Calculated properties

When an oxygen divacancy in B4 ZnO (charge +1, spin 1/2, about C1 symmetry, nucleus: Zn with 3 O at 1.95 to 1.97 Å, 5.58 Å from the atom with the most spin) is calculated with PBEsol on HSE06 geometries (remark: this charge is never the stable one), the eQV_zz/h (⁶⁷Zn) is 24.1 MHz and the Voronoi spin population of the atom is 0.033 electrons.